{"formula": "ZrCo₄P₂", "sg": "P4₂/mnm", "case": "(001) surface plane, d_slab = 3.5 Å", "xc": "PBEsol", "γ_surf [J m-2]": 2.58}
{"formula": "WTiSiGe₃", "sg": "C2", "case": "V_Ge⁰ defect (next to 7 Ge, 2 Si, 2 Ti and 3 W), 36 atoms per supercell, pure elements as reference", "xc": "HSE06", "remark": "doubtful: it includes the strain energy of another functional's geometry", "formation enthalpy [eV]": 0.87}
{"formula": "AsP", "sg": "P21/m", "xc": "vdW-DF2", "average DOS within approximately ±0.2 eV of the Fermi level [states/eV per atom]": 0.107}
{"formula": "Ag₄Cd₂SiGeS₄Se₄", "sg": "Amm2", "xc": "HSE06", "calculated energy gap [eV]": 1.36}
{"formula": "V2Se", "sg": "P4/nmm", "case": "Te substituting for Se, 1 in 8", "xc": "HSE06+D3(BJ)", "remark": "doubtful: it includes the strain energy of another functional's geometry", "substitution energy E_sub [eV]": 1.14}
{"formula": "HfZr2N", "sg": "Cmc21", "case": "(100) surface, 4.8 Å film", "xc": "rev-vdW-DF2", "average DOS within approximately ±0.2 eV of the Fermi level [states/eV per atom]": 1.006}
{"formula": "Bi2Si3O9", "sg": "P63/m", "case": "Co substituting for Bi, 1 in 4", "xc": "PBEsol", "cell spin magnetic moment [μB]": 4.002, "maximum local spin moment [μB]": 2.847}
{"formula": "In₃GaSe₄", "sg": "Pm3̄m", "xc": "MACE-MPA-0 (machine-learned potential)", "enthalpy of formation [eV atom⁻¹]": -0.43}
{"formula": "Fe₂Pt₃Ni₃", "sg": "I4₁22", "case": "V_Ni⁰ defect (next to 4 Fe, 4 Ni and 4 Pt), supercell of 32 atoms", "xc": "PBEsol+DMFT", "largest long-lived d-shell local moment in the paramagnetic state [μB]": 2.773, "maximum short-time (τ = 0) d-shell moment [μB]": 2.944}
{"formula": "Nb₃Co₃GeSi₂", "sg": "P6̄", "xc": "WC", "average DOS within approximately ±0.4 eV of the Fermi level [states/eV per atom]": 0.830, "spin polarisation near the Fermi level [%]": -5.16, "maximum local spin moment [μB]": 0.339}
{"formula": "Pb₄SSeTe₂", "sg": "P2/m", "case": "S_Te⁰ defect (site 2 of 2), 32 atoms per supercell, pure elements as reference", "xc": "LDA", "remark": "doubtful: it includes the strain energy of another functional's geometry", "formation enthalpy [eV]": -0.25}
{"formula": "TaIr", "sg": "P4/mmm", "case": "(110) surface plane, d_slab = 8.1 Å", "xc": "r²SCAN", "WF [eV]": 4.70}
{"formula": "Sr₃Ag₈In₃", "sg": "C2/m", "case": "V_Ag⁰ defect (6-fold site), 28 atoms per supercell, pure elements as reference", "xc": "PBEsol", "formation enthalpy [eV]": 0.54}
{"formula": "LaIrSiN", "sg": "P4/nmm", "case": "Bi substituting for Ir, 1 in 8", "xc": "HLE17", "average DOS within approximately ±0.4 eV of the Fermi level [states/eV per atom]": 0.787}
{"formula": "BaCa₃Se₄", "sg": "P4/mmm", "case": "(110) surface plane, d_slab = 12.2 Å", "xc": "r²SCAN", "ionization potential (IP) [eV]": 4.52}
{"formula": "PdNiSb", "sg": "F4̄3m", "case": "(110) surface plane, d_slab = 10.4 Å", "xc": "WC", "remark": "doubtful: it includes the strain energy of another functional's geometry", "γ_surf [J m-2]": 1.34}
{"formula": "wolframite-type MgWO₄", "sg": "P2/c", "xc": "PBEsol", "electron effective mass [m0]": 2.26}
{"formula": "Ta₂Se₃Te", "sg": "P6̄m2", "case": "V_Se⁰ defect (site 2 of 3), supercell of 36 atoms", "xc": "rev-vdW-DF2", "average DOS within approximately ±0.4 eV of the Fermi level [states/eV per atom]": 0.689}
{"formula": "MgGeNb₂O₈", "sg": "Cm", "case": "Mgᵢ⁰ defect, 36 atoms per supercell, pure elements as reference", "xc": "PBEsol", "remark": "doubtful: the cell isn't fully relaxed", "formation enthalpy [eV]": -0.20}
{"formula": "MnP-type FeAs", "sg": "Pnma", "case": "(001) surface, 8.9 Å film", "xc": "PBEsol", "remark": "not the ground state; doubtful", "mean nearest-neighbour (NN) spacing [angstrom]": 2.318, "distance between the top and bottom atomic planes of the slab [angstrom]": 8.263, "shortest nearest-neighbor distance [angstrom]": 2.262}
{"formula": "MnS2O6F2", "sg": "P-3", "case": "sheet, 1 layer", "xc": "LDA+U", "electron effective mass [m0]": 0.73}
{"formula": "Pd₄Au₂Cu₅", "sg": "C2/m", "xc": "r²SCAN+SOC", "mean atomic volume [Å^3/atom]": 13.9}
{"formula": "Hf3NbN4", "sg": "R-3m", "xc": "PBEsol", "enthalpy of formation [eV atom⁻¹]": -1.70}
{"formula": "Fe4Pd4Ni", "sg": "I4/mmm", "xc": "r²SCAN", "average DOS within approximately ±0.2 eV of the Fermi level [states/eV per atom]": 0.795, "spin polarisation near the Fermi level [%]": -68.46, "maximum local spin moment [μB]": 3.224}
{"formula": "kyanite (Al₂SiO₅)", "sg": "P1̄", "case": "Mn_Al defect (site 4 of 4), site fraction 1/8", "xc": "PBEsol", "calculated energy of the lowest unoccupied state relative to the highest occupied state [eV]": 0.635}
{"formula": "Y₃Cu₂Zn₄", "sg": "C2/m", "xc": "PBEsol", "average DOS within approximately ±0.2 eV of the Fermi level [states/eV per atom]": 0.798}
{"formula": "MgLa₁₂In₃", "sg": "P4/mmm", "xc": "HSE06", "average DOS within approximately ±0.4 eV of the Fermi level [states/eV per atom]": 1.063}
{"formula": "ThCr2Si2-type RbCo₂Se₂", "sg": "I4/mmm", "case": "(100) surface plane, d_slab = 7.6 Å", "xc": "r²SCAN", "mean nearest-neighbour (NN) spacing [angstrom]": 2.596, "distance between the top and bottom atomic planes of the slab [angstrom]": 6.410, "shortest nearest-neighbor distance [angstrom]": 2.329}
{"formula": "Nb₃Si₂", "sg": "P4/mbm", "case": "Pt_Si defect, site fraction 1/12", "xc": "r²SCAN+rVV10", "substitution energy E_sub [eV]": 0.12}
{"formula": "CrPd8", "sg": "I4/mmm", "xc": "HSE06", "remark": "not the ground state", "average DOS within approximately ±0.2 eV of the Fermi level [states/eV per atom]": 0.626, "spin polarisation near the Fermi level [%]": 65.46, "maximum local spin moment [μB]": 3.645}
{"formula": "BaCu₂HfSe₄", "sg": "I222", "case": "(001) surface plane, d_slab = 12.7 Å", "xc": "HSE06", "γ_surf [J m-2]": 0.17}
{"formula": "RhCo3", "sg": "Pm-3m", "case": "(311) surface, 6.5 Å film", "xc": "r²SCAN", "γ_surf [J m-2]": 2.48}